Calculated properties

| Compound | Symmetry | Functional | L* (CIELAB colour) | CIE a* | b* | C*ab |
|---|---|---|---|---|---|---|
| MgPtSm | P6̄2m | r2SCAN | 81 | -5 | 7 | 9 |
| ScNiPt2 | I4/mmm | r2SCAN | 79 | -2 | 1 | 2 |
| CoNiScTi | F4̄3m | r2SCAN | 74 | 3 | 4 | 5 |
| Ag₅AlZn | Cmcm | r2SCAN | 88 | -1 | 4 | 4 |
| AsB₂Mg₂Ni₅ | P4/mbm | r2SCAN | 78 | -1 | 5 | 5 |
| Sc2RhSi | Amm2 | r2SCAN | 77 | 1 | 6 | 6 |
| Al₅FeZr | P4/mmm | r2SCAN | 75 | -1 | 2 | 2 |
| Au₃GeY₄ | Pmm2 | r2SCAN | 76 | 3 | 6 | 6 |
| Cu₅IrY₆ | Cmmm | r2SCAN | 70 | 4 | 7 | 8 |
| ordered Sc₃In₀.₅Ga₀.₅ | P4/mmm | r2SCAN | 78 | 2 | 18 | 18 |
| Cu₃O₁₂V₄ | Im3̄ | r²SCAN+U | 66 | 0.00 | 0.00 | 0.00 |
| ordered GeTe₀.₅Se₀.₅ | Pm | r²SCAN+rVV10 | 84 | -2 | 2 | 3 |